DFT results

Formula	Space group	Case	Method	Remark	Activation energy of diffusion with equilibrium vacancies (Sc-rich) [eV]	Activation energy of diffusion with equilibrium vacancies (Al-rich) [eV]
ScAl	Pm-3m	Si diffusion via vacancies, on Al's site, paired with a vacancy of Al, rich limits set by the pure elements or spontaneous vacancies, ignoring other compounds	optB86b-vdW on r²SCAN geometries	the same calculation in r2SCAN missed its lab check; the whole cell distorts, so it may depend on the cell's size; an upper bound; diffusion in real samples may be far faster	2.75	3.70